At the r2SCAN+rVV10 level, Rb4CaBiI3 (space group P4/nmm) shows a density of 3.78 g/cm³, a decomposition energy (negative if stable) of 21 meV/atom and an atomization energy per atom of 2.80 eV/atom.
At the r2SCAN+rVV10 level, Ba2AgBiO6 (space group Fm-3m) shows a density of 7.71 g/cm³, a decomposition energy (negative if stable) of 37 meV/atom, an atomization energy per atom of 4.46 eV/atom and a Fermi-level density of states of 0.24 per eV per atom.
At the r2SCAN+rVV10 level, Li2Mg2Hg3Al2S9 (space group P1) shows a formation energy of -1.07 eV/atom.
According to HSE06+D3, CdIn2GeN4 (space group I-42m) has a calculated minimum direct band gap of 1.30 eV, a calculated E_gap with SO coupling of 1.30 eV, a density of 7.04 g/cm³ and a decomposition energy (negative if stable) of 35 meV/atom.